Calculated properties

According to PBE, WSe3 (space group P4/nmm) (remark: doubtful: it includes the strain energy of another functional's geometry) has a relative energy vs. the P4/ncc polymorph of 237.6 meV atom⁻¹.